DFT results

crystal & space group & system & functional & remark & result \\
\hline
TiN & - & diffusion of interstitial H, path: the lowest for long-range travel & PBEsol & not checked against measurements & migration barrier 0.32 eV \\
C dangling bond (backed by three Si, a C adatom over a second-layer C) with added F near the interface of SiO2 on the polar faces of 4H-SiC & - & 0.4 Å deep in amorphous SiO$_{2}$ measured from interface 1, SiO$_{2}$ on the (0001) Si face of 4H-SiC & HSE06 & one site in one model & net spin moment (charge state 0) 0.00 μB; length of the F atom's shortest bond, to C (charge state 0) 1.333 Å; intrinsic atomic orbital (IAO) charge of the F atom (charge state 0) -0.26 e \\
a-BN (sp²) & - & one Xe atom, lowest-energy interstitial site of one cell, centre 3.09 Å from the nearest pristine host atom, shortest contact with the host Xe···B 3.20 Å, static configuration & r2SCAN+rVV10 & the glass is a bond-switching model & Bader charge of Xe 0.03 e; largest displacement of an atom of the glass 0.14 Å; strain energy of the glass 0.09 eV \\
hydroxylated wurtzite ZnO(0001), with 5.6 bridging OH per nm² & - & surface O atom (bonded to H and 2 Zn; accepting an H bond from O; 0.2 Å above the adsorbate-free surface's top heavy atom) beside the adsorbed product of the step O-InMe2* + H2O → O-InMe(OH)* + CH4 (earlier: InMe3 binds at O-H and loses Me as CH4), coverage 0.92 per nm² & r2SCAN ΔSCF on r2SCAN+rVV10 geometries & its lab check passed, but had no case like this; the slab has an unscreened polarization field; the slab's own field lowers the top's lines by roughly 0.2 eV against the substrate's; the product may have lower forms & core-level O 1s binding energy (from the vacuum level of the adsorbate-free surface, calibrated to one measured line) 534.52 eV; core-level O 1s binding-energy shift (relative to the substrate's own line) 1.25 eV; initial-state part of the O 1s shift (relative to the substrate's own line) 0.23 eV \\
amorphous In-Ga-Zn oxide (In:Ga:Zn = 1:1:2) & - & O atom (bonded to 1 In, 1 Ga and 1 Zn; 3.31 Å from the defect) at interstitial H (charge -1; as H on metal; nearest metals Zn at 1.8 Å, In at 1.9 Å, Zn at 2.9 Å, Ga at 3.0 Å and Zn at 3.2 Å) & r2SCAN & such values missed their lab check; a learned potential made the glass; usually not the lowest form at this charge & quadrupole coupling C_Q of ¹⁷O 4.80 MHz; field-gradient asymmetry η 0.22 \\
an isolated pair of neutral Ti and Sn atoms & - & lowest electronic state found, relative to the separate atoms & scalar-relativistic MP2 & not checked against measurements & interaction energy (0.6 Å apart) 1039.5 eV; interaction energy (0.7 Å apart) 598.8 eV; interaction energy (0.8 Å apart) 367.5 eV; interaction energy (0.9 Å apart) 237.4 eV; interaction energy (1 Å apart) 158.4 eV; interaction energy (1.1 Å apart) 106.6 eV \\
reaction HMe-amd* → Me-amd* + H* on Ni(111) & - & HMe-amd: N,N'-dimethylacetamidine, Me-amd: N,N'-dimethylacetamidinate & optB88-vdW//rev-vdW-DF2 & not checked against measurements & reaction energy (each species adsorbed separately) -0.29 eV \\
amorphous In-Ga-Zn oxide (In:Ga:Zn = 1:2:1) & - & O atom (of those within 4 Å) whose 1s level changes most at an O vacancy holding one H (charge -1; with two electrons trapped on metals) & HSE06 ΔSCF on r2SCAN geometries & not checked against measurements; a learned potential made the glass; some sites may ionize in a larger cell; some sites aren't minima in HSE06; some sites include a lasting rearrangement of the glass; most sites are probably less stable than at charge +1 & scatter (1σ) of the core-level O 1s binding-energy shift (over 12 sites) 0.39 eV \\
beta-Si3N4 & P63/m & interstitial O next to interstitial O, charge 0, on the N site with 3 Si at 1.73 to 1.74 Å, atom: O with 2 Si at 1.58 to 1.83 Å, part of the defect & PBEsol ΔSCF on r2SCAN geometries & such values missed their lab check & core-level O 1s binding-energy shift (relative to O on N's site at charge +1) -3.16 eV \\
amorphous-phase Si$_{4}$O$_{5}$N$_{2}$ & - & reaction Si-N + H2O → Si-OH + H-N of one molecule with one Si-N bond, at one 1.84 Å bond picked for a low transition state and for a low product, with the attacked Si bonded to 3 O and 1 N, and the leaving N to 3 Si at angles of 110° and 142° to the bond & rev-vdW-DF2 on r2SCAN+rVV10 geometries & not checked against measurements; a learned potential made the glass & energy of the molecule beside the bond before it reacts (relative to the free gas and the empty glass) -0.07 eV \\
a free-standing (-101) film of 16 cation layers cut from monoclinic (P21/c) Hf0.5Zr0.5O2 & - & Hf and Zr in alternate planes, bare & r2SCAN+rVV10 & not checked against measurements & mean bond length in cation layer 7 (counted from the surface, mean of both faces) 2.135 Å; mean bond length in cation layer 8 (counted from the surface, mean of both faces) 2.135 Å \\
low-density a-InGaZnO$_{4}$ model with ρ = 4.75 g·cm⁻³ & - & O atom (of a hydroxyl; neighbours Ga at 1.96 Å (which has 3 O), Ga at 2.17 Å (5 O), In at 2.22 Å (5 O); H at 1.002 Å; 1.0 Å from the defect) at an O vacancy holding two H (charge +2; as one H on metal and a hydroxyl; the missing O was bonded to 1 Ga and 2 Zn; nearest metals Ga at 1.8 Å, Zn at 2.5 Å, Zn at 2.8 Å, In at 3.1 Å and Ga at 3.7 Å) & r2SCAN & not checked against measurements; a learned potential made the glass; without the cell's charged background, about 0.2 eV higher per unit of positive charge; with the core hole its sign may differ & initial-state O 1s binding-energy shift (relative to its element's mean in the defect-free film) 1.61 eV; initial-state O 1s binding-energy shift (relative to the same atom without the defect) 1.47 eV \\
electron-induced heterolytic cleavage ZrF$_{2}$Cl$_{2}$ → ZrFCl$_{2}$⁺ + F⁻ in the gas phase & - & - & B2GP-PLYP-D3(BJ)//ωB97X-D3(BJ) & not checked against measurements & thermochemical threshold energy at 0 K 11.10 eV \\
formation of the SiH$_{3}$⁻ fragment ion from gas-phase Ti(SiH$_{3}$)Cl$_{3}$⁻ by neutral loss of TiCl$_{3}$ & - & - & ωB97M-V//ωB97X-D3(BJ) & not checked against measurements & dissociation energy at 0 K 2.98 eV \\
gaseous WH2(CH3O)Cp & - & - & ωB97X-D3(BJ) & - & dipole moment 1.96 D \\
ClF$_{3}$/Ir(111), clean surface & - & coverage 0.98 per nm², reacted: split into Cl (on Ir) and 3 × F (on Ir), 3 Cl-F bonds opened & r2SCAN+rVV10 & - & net Bader charge on the adsorbate's original atoms -2.04 e; work function change on adsorption 0.79 eV \\